Computed values

At the AM05 level, ordered Na₀.₅Cs₀.₅LaTe₂ [#10] shows a heat of formation of -1.36 eV/atom. At the HSE06 level, V3Mo2 [R-3m] shows a heat of formation of -0.14 eV/atom. According to SevenNet-l3i5 (machine-learned potential), CdSn₂O₅ (cadmium tin oxide) [#63] has a heat of formation of -1.45 eV/atom. According to rVV10, ZnC₂N₂S₂ [#12] has a heat of formation of -0.04 eV/atom. According to vdW-DF-cx, Tl2GeSeTe [P21/m] (remark: doubtful: it includes the strain energy of another functional's geometry) has a heat of formation of -0.26 eV/atom. At the optPBE-vdW level, CdY3N [Pmmm] shows a heat of formation of -0.86 eV/atom. At the PBEsol level, ZrCo₃B (zirconium cobalt boride) [#221] shows a heat of formation of -0.46 eV/atom. At the PET-OMat-S (machine-learned potential) level, the W-Ta compound W₃Ta [#166] shows a heat of formation of -0.08 eV/atom. At the HSE06 level, Sn₃Ir₃Ru₃InMg₂ [#44] shows a heat of formation of -0.41 eV/atom. At the PBEsol level, HfYSbO₆ [#149] shows a heat of formation of -2.75 eV/atom. According to HSE06, ZrTiMoN₃ (zirconium titanium molybdenum nitride) [#44] has a heat of formation of -1.26 eV/atom. At the PBEsol level, MgAsPN₄ [#9] shows a heat of formation of -0.30 eV/atom.